DFT results

When YFeBN in P4/nmm is calculated with r²SCAN, the electron occupation of the 4d subshell per yttrium atom is 1.7, the centre of gravity of the occupied Y 4d states with respect to the Fermi energy is -3.80 eV, the electron occupation of the 3d subshell per iron atom is 6.8, the centre of gravity of the occupied Fe 3d states with respect to the Fermi energy is -2.30 eV, the electron occupation of the 2p subshell per boron atom is 2.3 and the centre of gravity of the occupied B 2p states with respect to the Fermi energy is -4.20 eV.

We ran r²SCAN on BiCo₂Zr₅ in I4/mcm and found that its electron occupation of the 6p subshell per bismuth atom is 3.7 and its centre of gravity of the occupied Bi 6p states with respect to the Fermi energy is -3.43 eV.

When AgCu₈Ca₃ in R3m is calculated with r²SCAN, the electron occupation of the 3d subshell per copper atom is 9.8, the centre of gravity of the occupied Cu 3d states with respect to the Fermi energy is -3.12 eV, the electron occupation of the 4d subshell per silver atom is 9.9 and the centre of gravity of the occupied Ag 4d states with respect to the Fermi energy is -5.00 eV.

We ran r2SCAN+U on PuRb₄O₅ in I4/m and found that its electron occupation of the 2p subshell per oxygen atom is 4.8 and its occupied O 2p band centre relative to the VBM is -2.18 eV.

We ran r2SCAN+rVV10 on C5H4BrCl2CuN in C2/c and found that its electron occupation of the 2p subshell per carbon atom is 2.8, its occupied C 2p band centre relative to the VBM is -5.26 eV, its electron occupation of the 4p subshell per bromine atom is 5.0, its occupied Br 4p band centre relative to the VBM is -2.60 eV, its electron occupation of the 3p subshell per chlorine atom is 5.6 and its occupied Cl 3p band centre relative to the VBM is -2.15 eV.

When GaZn₂Sc₆ in Immm is calculated with r²SCAN, the electron occupation of the 4p subshell per gallium atom is 3.0 and the centre of gravity of the occupied Ga 4p states with respect to the Fermi energy is -2.01 eV.

We ran r²SCAN on Sr2Pd4Ga3Bi in P-4m2 and found that its electron occupation of the 4d subshell per palladium atom is 9.4, its centre of gravity of the occupied Pd 4d states with respect to the Fermi energy is -3.22 eV, its electron occupation of the 4s subshell per gallium atom is 1.4, its centre of gravity of the occupied Ga 4s states with respect to the Fermi energy is -6.34 eV, its electron occupation of the 4p subshell per gallium atom is 2.2 and its centre of gravity of the occupied Ga 4p states with respect to the Fermi energy is -2.64 eV.

We ran r²SCAN on PtTm₂ in Pnma and found that its electron occupation of the 5d subshell per thulium atom is 2.1, its centre of gravity of the occupied Tm 5d states with respect to the Fermi energy is -2.16 eV, its electron occupation of the 5d subshell per platinum atom is 8.9 and its centre of gravity of the occupied Pt 5d states with respect to the Fermi energy is -3.77 eV.

We ran r²SCAN on GaAu₅Eu in I4̄m2 and found that its electron occupation of the 5d subshell per europium atom is 1.9, its centre of gravity of the occupied Eu 5d states with respect to the Fermi energy is -3.65 eV, its electron occupation of the 4f subshell per europium atom is 6.8, its centre of gravity of the occupied Eu 4f states with respect to the Fermi energy is -0.28 eV, its electron occupation of the 5d subshell per gold atom is 9.7 and its centre of gravity of the occupied Au 5d states with respect to the Fermi energy is -4.64 eV.

We ran r²SCAN on Co₃Zr₃Ge₃H₂ in P6̄2m and found that its electron occupation of the 4d subshell per zirconium atom is 3.1, its centre of gravity of the occupied Zr 4d states with respect to the Fermi energy is -3.21 eV, its electron occupation of the 3d subshell per cobalt atom is 7.9, its centre of gravity of the occupied Co 3d states with respect to the Fermi energy is -2.09 eV, its electron occupation of the 4s subshell per germanium atom is 1.4 and its centre of gravity of the occupied Ge 4s states with respect to the Fermi energy is -9.50 eV.

When V₃SnO₉ in Cc is calculated with r2SCAN+U, the electron occupation of the 2p subshell per oxygen atom is 4.8 and the occupied O 2p band centre relative to the VBM is -4.37 eV.

We ran r²SCAN on Hf3NiRu2GaAl2 in Amm2 and found that its electron occupation of the 4s subshell per gallium atom is 1.1, its centre of gravity of the occupied Ga 4s states with respect to the Fermi energy is -6.98 eV, its electron occupation of the 4p subshell per gallium atom is 2.4, its centre of gravity of the occupied Ga 4p states with respect to the Fermi energy is -3.15 eV, its electron occupation of the 3p subshell per aluminum atom is 2.3 and its centre of gravity of the occupied Al 3p states with respect to the Fermi energy is -3.15 eV.

We ran r²SCAN on Al₂NiTm in Cmcm and found that its electron occupation of the 5d subshell per thulium atom is 2.2, its centre of gravity of the occupied Tm 5d states with respect to the Fermi energy is -2.36 eV, its electron occupation of the 3d subshell per nickel atom is 8.9, its centre of gravity of the occupied Ni 3d states with respect to the Fermi energy is -2.21 eV, its electron occupation of the 3p subshell per aluminum atom is 2.3 and its centre of gravity of the occupied Al 3p states with respect to the Fermi energy is -2.96 eV.

When Ti₄CuN₂S in P6̄m2 is calculated with r²SCAN, the electron occupation of the 3p subshell per sulfur atom is 4.6 and the centre of gravity of the occupied S 3p states with respect to the Fermi energy is -5.63 eV.

We ran r²SCAN on Ti₃U₂Si₄ in P2₁/c and found that its electron occupation of the 6d subshell per uranium atom is 3.2, its centre of gravity of the occupied U 6d states with respect to the Fermi energy is -2.83 eV, its electron occupation of the 5f subshell per uranium atom is 2.9, its centre of gravity of the occupied U 5f states with respect to the Fermi energy is -0.69 eV, its electron occupation of the 3d subshell per titanium atom is 2.9 and its centre of gravity of the occupied Ti 3d states with respect to the Fermi energy is -1.51 eV.

When FeBO₃ in P6₃/mmc is calculated with r2SCAN+U, the electron occupation of the 3d subshell per iron atom is 5.6, the occupied Fe 3d band centre relative to the VBM is -6.56 eV, the electron occupation of the 2p subshell per boron atom is 1.0, the occupied B 2p band centre relative to the VBM is -5.30 eV, the electron occupation of the 2p subshell per oxygen atom is 5.1 and the occupied O 2p band centre relative to the VBM is -3.66 eV.

When Ba2GdO3Br in P4/nmm is calculated with r²SCAN, the electron occupation of the 5p subshell per barium atom is 5.9, the occupied Ba 5p band centre relative to the VBM is -11.34 eV, the electron occupation of the 5d subshell per gadolinium atom is 1.5, the occupied Gd 5d band centre relative to the VBM is -1.93 eV, the electron occupation of the 4f subshell per gadolinium atom is 7.1 and the occupied Gd 4f band centre relative to the VBM is -1.77 eV.

We ran r²SCAN on Pt₂MoTa in P4/mmm and found that its electron occupation of the 5d subshell per tantalum atom is 3.9, its centre of gravity of the occupied Ta 5d states with respect to the Fermi energy is -3.18 eV, its electron occupation of the 4d subshell per molybdenum atom is 5.3, its centre of gravity of the occupied Mo 4d states with respect to the Fermi energy is -2.68 eV, its electron occupation of the 5d subshell per platinum atom is 8.8 and its centre of gravity of the occupied Pt 5d states with respect to the Fermi energy is -4.48 eV.

We ran r2SCAN+rVV10 on ScEr₃Tl₄S₈ in R3̄m and found that its electron occupation of the 6s subshell per thallium atom is 1.9, its occupied Tl 6s band centre relative to the VBM is -4.74 eV, its electron occupation of the 6p subshell per thallium atom is 0.9, its electron occupation of the 5d subshell per erbium atom is 1.8, its electron occupation of the 3d subshell per scandium atom is 1.6 and its electron occupation of the 3p subshell per sulfur atom is 4.7.

When PtHo in Pnma is calculated with r²SCAN, the electron occupation of the 5d subshell per holmium atom is 2.0, the centre of gravity of the occupied Ho 5d states with respect to the Fermi energy is -2.88 eV, the electron occupation of the 5d subshell per platinum atom is 9.0 and the centre of gravity of the occupied Pt 5d states with respect to the Fermi energy is -3.51 eV.

We ran r²SCAN on Bi₂PtZr₃Hf₃ in P6̄2m and found that its electron occupation of the 6s subshell per bismuth atom is 1.5, its centre of gravity of the occupied Bi 6s states with respect to the Fermi energy is -11.91 eV, its electron occupation of the 6p subshell per bismuth atom is 3.6 and its centre of gravity of the occupied Bi 6p states with respect to the Fermi energy is -3.69 eV.

When Nb₈AuSe₂₀ in C2/m is calculated with r2SCAN+rVV10, the electron occupation of the 5d subshell per gold atom is 9.2, the centre of gravity of the occupied Au 5d states with respect to the Fermi energy is -5.37 eV, the electron occupation of the 4d subshell per niobium atom is 4.1, the centre of gravity of the occupied Nb 4d states with respect to the Fermi energy is -3.04 eV, the electron occupation of the 4p subshell per selenium atom is 4.3 and the centre of gravity of the occupied Se 4p states with respect to the Fermi energy is -3.37 eV.

We ran r²SCAN on ordered ZnSe₀.₅S₀.₅ in R3m and found that its electron occupation of the 3d subshell per zinc atom is 10, its occupied Zn 3d band centre relative to the VBM is -6.44 eV, its electron occupation of the 4p subshell per selenium atom is 5.2, its occupied Se 4p band centre relative to the VBM is -2.46 eV, its electron occupation of the 3p subshell per sulfur atom is 5.2 and its occupied S 3p band centre relative to the VBM is -2.97 eV.

When C₆H₁₀N₄O₆ in C2/c is calculated with r2SCAN+rVV10, the electron occupation of the 2p subshell per carbon atom is 2.8, the occupied C 2p band centre relative to the VBM is -4.21 eV, the electron occupation of the 1s subshell per hydrogen atom is 0.5, the occupied H 1s band centre relative to the VBM is -6.37 eV, the electron occupation of the 2p subshell per oxygen atom is 4.5 and the occupied O 2p band centre relative to the VBM is -2.98 eV.